Computed values

We ran DFT-PBEsol on Sc₂InN₃ in Immm, no. 71 ([010] axis strained uniaxially by -3%) and found that its conduction-band effective mass is 0.41 m₀.
We ran r2SCAN+rVV10 on BeBrCl in Pbam, no. 55 (ε = -3% along [001], all other strain components zero) and found that its conduction-band effective mass is 0.54 m₀.
We ran PBE+D3(BJ) on LiAgF2 in R-3m (-3% uniaxial strain along [1-100]) and found that its conduction-band effective mass is 1.05 m₀.
We ran DFT-PBE on Sc₂InAlN₄ in P2/m, no. 10 and found that its conduction-band effective mass is 0.51 m₀.
When gamma-Si₃N₄ in Fd3̄m, no. 227 is calculated with DFT-PBE, the conduction-band effective mass is 0.39 m₀. Measurements on Si3N4 (amorphous) find an electron mass of 0.5 m_e (film, approximate value).
When GaAl3O6 in Cm (+1.6% uniaxial strain along [001]) is calculated with DFT-PBE, the conduction-band effective mass is 0.35 m₀.
When YScAlN₃ in Imm2, no. 44 is calculated with DFT-PBEsol (remark: doubtful), the conduction-band effective mass is 0.28 m₀.
When Li₃SbS₄ in I4̄3m, no. 217 is calculated with DFT (LDA), the conduction-band effective mass is 0.97 m₀.